Computed values

DFT (r2SCAN) gives MgIn2Se4 (R-3m) a density ρ of 4.83 g/cc, a ΔE vs. competing phases of -15 meV per atom and an atomization energy per atom of 3.30 eV per atom.

r²SCAN+rVV10 predicts that Ni(NH₃)₂I₂ (C2) has a density ρ of 3.29 g/cc, a ΔE vs. competing phases of 43 meV per atom and an atomization energy per atom of 3.27 eV per atom.

DFT (r2SCAN) predicts that Li₂B₄O₇ (I4₁cd) has a density ρ of 2.41 g/cc, a ΔE vs. competing phases of 1 meV per atom and an atomization energy per atom of 6.27 eV per atom. As measured, it has a density of 2.44 g/cm³ (diomignite, natural mineral, directly measured).

r²SCAN+U predicts that TlFePdF6 (Pmmm) has a density ρ of 5.68 g/cc and a ΔE vs. competing phases of 46 meV per atom.

r²SCAN+U predicts that LiNi₃FeO₅ (Cm) has a density ρ of 5.87 g/cc.

DFT (r2SCAN) gives FeV₂S₄ (C2/m) a density ρ of 4.07 g/cc, a ΔE vs. competing phases of 22 meV per atom, an atomization energy per atom of 4.72 eV per atom and a DOS at E_F of 0.21 per eV per atom.

r²SCAN+rVV10 predicts that TaMoCN (Pmm2) has a density ρ of 11.94 g/cc, a ΔE vs. competing phases of 19 meV per atom, an atomization energy per atom of 7.50 eV per atom and a DOS at E_F of 0.08 per eV per atom.

r²SCAN+rVV10 predicts that As₂TeSe₂ (R3m) has a density ρ of 5.84 g/cc and an atomization energy per atom of 2.88 eV per atom.

r²SCAN+rVV10 predicts that Sr₂CuAlO₄ (P2₁/m) has a density ρ of 4.82 g/cc, a ΔE vs. competing phases of 75 meV per atom and an atomization energy per atom of 5.57 eV per atom.

DFT (r2SCAN) predicts that Mn₂TaGa (Fm3̄m) has a density ρ of 10.29 g/cc, an atomization energy per atom of 4.46 eV per atom and a DOS at E_F of 0.68 per eV per atom.

DFT (r2SCAN) predicts that YNi₄B₄ (P4₂/nmc) has a density ρ of 6.91 g/cc, a ΔE vs. competing phases of 51 meV per atom, an atomization energy per atom of 5.73 eV per atom and a DOS at E_F of 0.60 per eV per atom.

DFT (r2SCAN) predicts that Rb₂NbF₆ (P3̄m1) has a density ρ of 4.15 g/cc, a ΔE vs. competing phases of -4 meV per atom and an atomization energy per atom of 4.73 eV per atom.